Calculated properties

Q: What does DFT-HSE06 give for Sr3TaNbO8 (R3m) (remark: doubtful: the cell and its end members may not have kept one structure)?
A: The mixing enthalpy with respect to R-3m Sr3Ta2O8 and R-3m Sr3Nb2O8 is 0.066 meV per atom.